DFT results

We ran r2SCAN meta-GGA on the point defect Mg_B in c-boron nitride and found that its Bader charge of the Mg atom (defect charge +1) is 1.67 e and its Bader charge of the Mg atom (defect charge -1) is 1.67 e.

When a bilayer of α-In2Se3 (fourfold side down) on α-In2Se3 (fourfold side up) midway between AcBbA BcCaB and AcBbA CaAbC stacking (at -4% biaxial strain, sites lettered from the bottom, anions in capitals) is calculated with rev-vdW-DF2 (remark: not checked against measurements; a layer's own planes slip at some shifts, so it may keep its form only by symmetry; sensitive to the choice of valence shells), the energy relative to AcBbA BcCaB stacking is 15.87 meV per unit cell and the interlayer spacing between the facing atomic planes is 3.207 Å.

When [Ga(OH)4]- (solvent: water) (tetrahedral, singlet) is calculated with B3LYP-D4/C-PCM with 12 explicit outer waters, the mean bond length from Ga to hydroxide is 1.866 Å, the mean number of hydrogen bonds donated to the outer waters is 4 and the mean number of hydrogen bonds accepted from the outer waters is 7.

We ran PBEsol on r2SCAN geometries on N on O's site (2.1 Å into the amorphous HfO2 from the electrode's outer plane; nearest its centre are N at 0.0 Å, Ti at 1.7 Å and Hf at 2.1 Å) in a stack of amorphous HfO2 between TiN(001) electrodes with 5.2 more O per nm² (remark: atoms' shifts narrowly missed their lab check; one small model of the interface; the stack has a lower, rebuilt form) and found that its initial-state N 1s binding-energy shift caused by the defect (one atom 3.2 Å from the defect's centre) is -0.06 eV, its initial-state Hf 4f binding-energy shift caused by the defect (one atom 3.3 Å from the defect's centre) is -0.24 eV and its initial-state O 1s binding-energy shift caused by the defect (mean over 2 atoms 3.4 Å from the defect's centre) is -0.10 eV.

When a free pair of neutral krypton and thallium atoms (lowest electronic state found, head-on collision, by centre-of-mass energy) is calculated with scalar-relativistic CCSD(T) (remark: not checked against measurements; lacks spin-orbit coupling, which matters here), the distance of closest approach (at 1 eV) is 2.573 Å, the distance of closest approach (at 3 eV) is 2.249 Å, the distance of closest approach (at 10 eV) is 1.883 Å, the distance of closest approach (at 30 eV) is 1.560 Å and the distance of closest approach (at 100 eV) is 1.232 Å.

We ran HSE06 (partly with r2SCAN force constants) + T-matrix and Boltzmann transport on the point defect Fe_Mg in magnesia (charge +1, 5 unpaired electrons, no free-carrier scattering, 1e20 defects/cm³) (remark: the same calculation in r2SCAN missed its lab check on dopants that give free carriers; the defect's scattering is probably a little low; leaves out scattering by the defect's spin or reorientation) and found that its lattice thermal conductivity at 200 K is 71.2 W/(m K), its lattice thermal conductivity at 400 K is 34.9 W/(m K) and its lattice thermal conductivity at 600 K is 22.4 W/(m K).

When a cluster of 4 Mo atoms on the clean Ta termination of θ-TaN(0001) (lowest form found, unreacted with the surface) is calculated with DFT (PBEsol) (remark: the same calculation in r2SCAN+rVV10 missed its lab check), the binding energy per atom against isolated adatoms (positive if bound) is 0.57 eV, the energy to detach one atom as an isolated adatom is 0.97 eV, the energy per atom relative to the bulk metal is 0.66 eV, the binding energy per atom against free atoms (positive if bound) is 6.46 eV and the energy to split into adsorbed clusters of 2 and 2 atoms is 0.49 eV.

We ran CCSD(T)//ωB97X-D3(BJ) on the gas-phase dissociative electron attachment e⁻ + AlHEt2 → AlHEt + C2H5⁻ (remark: not checked against measurements) and found that its thermochemical threshold energy at 0 K is 3.49 eV.

When an O atom (bonded to 1 In and 2 Ga; 2.76 Å from the defect) at interstitial H (charge -1; as a hydroxyl; nearest metals Zn at 2.7 Å, In at 2.7 Å, Ga at 3.0 Å, Ga at 3.1 Å and In at 3.2 Å) in low-density amorphous InGaZnO4 (5.24 g/cm³) is calculated with r2SCAN meta-GGA (remark: not checked against measurements; a learned potential made the glass; metals trap two of the electrons, and in HSE06 such forms are almost never as stable as charge +1; includes a lasting rearrangement of the glass; without the cell's charged background, about 0.2 eV higher per unit of positive charge; with the core hole its sign may differ), the initial-state O 1s binding-energy shift (relative to its element's mean in the defect-free film) is -0.22 eV and the initial-state O 1s binding-energy shift (relative to the same atom without the defect) is -0.17 eV.

When a free pair of neutral boron and cesium atoms (lowest electronic state found, spin-unrestricted) is calculated with scalar-relativistic r2SCAN, the net number of unpaired spins (0.7 Å apart) is 0.00, the net number of unpaired spins (0.8 Å apart) is 2, the net number of unpaired spins (0.9 Å apart) is 2, the net number of unpaired spins (1 Å apart) is 2, the net number of unpaired spins (1.1 Å apart) is 2 and the net number of unpaired spins (1.2 Å apart) is 2.

We ran optB88-vdW on GaMe3 adsorbed on bare C54-TiSi2(001) (coverage 0.64 per nm², reacted: split into GaC2H6 (on Si and Ti) and CH3 (on Si and Ti), 1 Ga-C bond opened) (remark: not checked against measurements; the thin slab distorts; the surface is metastable, as it has a lower form; other products may be lower) and found that its reactive adsorption energy from the gas (negative if exothermic) is -2.16 eV.

When the gas-phase reaction MoCl5 + Si(NH2)3 → MoCl4 + SiCl(NH2)3 (second reactant: a molecular model of a K centre, which is a threefold Si with an unpaired electron; surface modeled: silicon nitride) is calculated with collision theory for hard spheres 5 Å across (remark: not checked against measurements; no saddle was found, and the real rate may be far lower; the pair has a much lower bound form, so the molecule may stay on the site instead), the log10 of an upper bound on the rate constant in cm³ molecule⁻¹ s⁻¹ (100 °C, high-pressure limit) is -9.5, the log10 of an upper bound on the rate constant in cm³ molecule⁻¹ s⁻¹ (200 °C, high-pressure limit) is -9.5, the log10 of an upper bound on the rate constant in cm³ molecule⁻¹ s⁻¹ (300 °C, high-pressure limit) is -9.5 and the log10 of an upper bound on the rate constant in cm³ molecule⁻¹ s⁻¹ (400 °C, high-pressure limit) is -9.4.

We ran r2SCAN meta-GGA on Ru Σ7 (0001) twist GB (hcp) with Cl (one solute atom per 1.33 nm²) (remark: not checked against measurements) and found that its free-surface segregation energy from a substitutional site in bulk Ru (negative if bound) (solute at its most stable site on either fracture surface) is -6.37 eV.

When the Al–Cl scission step Al(C5H7O2)Cl* → Al(C5H7O2)* + Cl* (C5H7O2 = acetylacetonate) on Al/Co-terminated CoAl(110) (acac: acetylacetonate) is calculated with rev-vdW-DF2 (remark: this method missed its lab check; the program warned about an electronic state), the activation barrier from the adsorbed reactant is 0.45 eV.

We ran DD-PBE0 on HSE06 geometries on Si on Ga's site next to a vacancy of Ga in wurtzite GaN (P63mc) (charge -1, spin 1/2, about C1 symmetry, nucleus: Si with 4 N at 1.69 to 1.81 Å, part of the defect, 5.15 Å from the atom with the most spin) and found that its net spin on the atom (in its Voronoi cell) is 0.000 electrons.

We ran ωB97M-V//ωB97X-D3(BJ) on the gas-phase dissociative electron attachment e⁻ + IrMeF2 → IrMeF + F⁻ (remark: not checked against measurements; a ground state's spin is unsure) and found that its thermochemical threshold energy at 0 K is 1.18 eV.

We ran r2SCAN+rVV10 on rev-vdW-DF2 geometries on an ordered monolayer of the phosphonic acid C10H6F17O3P (R-PO(OH)2 → RPO3H* + ½ H2, R = 1H,1H,2H,2H-perfluorodecyl) on clean copper (100) surface (remark: this kind of calculation missed its lab check) and found that its packing density with the lowest energy per molecule (out of 2.25, 2.63 and 3.16) is 2.63 molecules/nm².

We ran RPBE-D3//r2SCAN+rVV10 on Zr(OtBu)4 adsorbed on hydroxylated α-Al2O3(0001), with 15.3 bridging OH per nm² (coverage 0.73 per nm², intact) (remark: not checked against measurements) and found that its adsorption energy (negative if bound) is -1.23 eV.

When gaseous MoHF (name: fluorohydridomolybdenum) is calculated with ωB97M-V without VV10//ωB97X-D3(BJ), the dipole moment is 3.04 D.

When the reaction GaCl3(g) → GaCl2* + Cl* (dissociative adsorption) at two neighbouring rebonded atoms at a step's foot (bare Si and bare Si) on Si(001)-(2×1) with SB steps having rebonded edges and H passivation away from the reaction site (4.73 nm² cell) is calculated with r2SCAN+rVV10, the zero-point correction to the reaction energy (from the separated reactants to the product) is 0.03 eV.

When an orthorhombic (Pca2_1) Hf0.5Zr0.5O2(001) ferroelectric capacitor with Mo(110) electrodes at zero bias (8 cation planes thick, ordered alloy, bcc Mo strained to fit the film, abrupt single-domain model, polarization counted from cubic fluorite, with 1/2 N added for each outermost cation at its top interface, polarized away from the top interface) is calculated with r2SCAN+rVV10 (remark: the same calculation in HSE06 missed its lab check), the electron barrier (interface that the polarization points away from) is 1.51 eV, the electron barrier (interface that the polarization points toward) is 1.51 eV, the hole barrier (interface that the polarization points away from) is 3.11 eV and the hole barrier (interface that the polarization points toward) is 3.10 eV.

When splitting of WO(C2H4)F3* into co-products WOF3* and C2H4* on the (110) face of tungsten is calculated with RPBE//rev-vdW-DF2, the activation barrier from the adsorbed reactant is 0.42 eV.

When one CH4 molecule in hydrogenated amorphous SiC with 42 atomic percent hydrogen (simulated as Si40C44H60) (at one cell's bottleneck, centred 1.1 Å from the nearest atom of the undisturbed glass, closest contact H to H 1.73 Å, at the transition state) is calculated with r2SCAN+rVV10 (remark: the glass is a bond-switching model), the harmonic wavenumber of the guest with the glass held still (13th highest mode) is 330 cm-1 and the harmonic wavenumber of the guest with the glass held still (14th highest mode) is 240 cm-1.

We ran r2SCAN meta-GGA on B_Si–V_Si in zinc blende SiGe (No. 216) (an ordered alloy, charge -1, Cs symmetry, local vibrational mode: the highest of 3, mainly a stretch of Ge-B) (remark: a nearby empty level may soften the modes too much; another spin is lower in r2SCAN) and found that its harmonic wavenumber is 566 cm-1, its harmonic wavenumber (64-site cell, one k-point) is 561 cm-1 and its harmonic wavenumber (¹⁰B in place of ¹¹B at the defect's B) is 592 cm-1.

When gaseous Ru(EtCp) (name: (ethylcyclopentadienyl)ruthenium) is calculated with ωB97X-D3(BJ), the shortest Ru-C distance (center to ligand) is 2.087 Å and the longest Ru-C distance (center to ligand) is 2.168 Å.

When the point defect Cl_As in indium(III) arsenide (charge +2, no free-carrier scattering, 1e20 defects/cm³) is calculated with PBEsol (partly with r2SCAN force constants) + T-matrix and Boltzmann transport (remark: the same calculation in r2SCAN missed its lab check on dopants that give free carriers; the defect's scattering is probably a little low; the host's gap nearly or wholly closes in this functional), the lattice thermal conductivity at 200 K is 14.4 W/(m K), the lattice thermal conductivity at 400 K is 8.14 W/(m K) and the lattice thermal conductivity at 600 K is 5.60 W/(m K).

We ran PBE0-D3(BJ)//ωB97X-D3(BJ) on the gas-phase dissociative ionization e⁻ + GaHMe2 → GaHMe⁺ + CH3 + 2 e⁻ (remark: not checked against measurements) and found that its thermochemical threshold energy at 0 K is 9.57 eV.

We ran r2SCAN meta-GGA on an added copper atom in sp²-hybridized amorphous BN (charge -1, mean over cells' lowest sites) (remark: this method missed its lab check; the glass is a bond-switching model) and found that its distance from Cu to its nearest atom is 1.89 Å.

When CH3C(O)CHCC adsorbate on CoSi2(111), Si-terminated is calculated with rev-vdW-DF2 (remark: this method missed its lab check; the surface itself rearranges), the formation energy (against CH4(g), H2O(g) and H2(g)) is 5.64 eV.

We ran RPBE on rescaled r2SCAN geometries on O bound to the Ti vacancy in titanium monosilicide (No. 62) (O next to 1 Si and 2 Ti) (remark: not checked against measurements) and found that its binding energy of interstitial O to the vacancy (positive if they attract, without zero-point energy) is 0.97 eV and its binding energy of interstitial O to the vacancy (positive if they attract, with zero-point energy from r2SCAN) is 0.99 eV.

We ran HSE06 hybrid DFT on O_N–V_N in β-trisilicon tetranitride (in its lowest form at each charge) (remark: the supercell may bias an open shell's anisotropy; not checked against measurements) and found that its slope of the formation energy with tensile biaxial strain in the (001) plane (charge -1, Fermi level at the valence band top) is 143 meV/%, its slope of the formation energy with tensile strain under uniaxial stress along [100] (charge -1, Fermi level at the valence band top, minimum over orientations) is -11 meV/% and its slope of the formation energy with tensile strain under uniaxial stress along [100] (charge -1, Fermi level at the valence band top, maximum over orientations) is 129 meV/%.

When polar orthorhombic (Pca21) HfO2 with Gd on 6.25% of the cation sites, Sc on 6.25% of the cation sites and compensating vacancies on 3.12% of the O sites (stress-free, one quasi-random Hf28Gd2Sc2O62 cell, uniform polarization reversal through the tetragonal structure) is calculated with r2SCAN+rVV10 (remark: 4f levels left out), the volume per cation site (at the transition state) is 33.41 Å³ and the theoretical band gap (at the transition state) is 4.49 eV.